Computed values

| crystal | system | theory | spin density integrated over the atom's Voronoi cell [electrons] |
|---|---|---|---|
| monoclinic HfO2 | Sn atom occupying a Hf lattice site paired with a Cu interstitial (Sn_Hf–Cu_i), charge +2, spin 1/2, about C1 symmetry, nucleus: Sn with 7 O at 2.03 to 2.37 Å and 1 Cu at 2.53 Å, part of the defect, 2.53 Å from the atom with the most spin | PBEsol on HSE06 geometries | -0.002 |